C16H48Ge4Ga2P2 in P-1 was studied in evGW0@r2SCAN, where its theoretical VBM–CBM gap equals 6.45 eV.
Within vdW-DF-cx, PbCa2Cl6 in P-31m (+0.75% biaxial strain in the (0001) plane) is found to have a theoretical VBM–CBM gap of 3.97 eV.